DFT results

Formula  Space group  System  Theory  D(E) averaged from about 0.2 eV below to about 0.2 eV above EF [states/eV per atom]  Spin polarization near the Fermi level [%]  Highest spin moment of any atom [μB]
B19 TiAu  Pmma  (100) surface, 4.6 Å film  AM05  1.368  9.44  1.202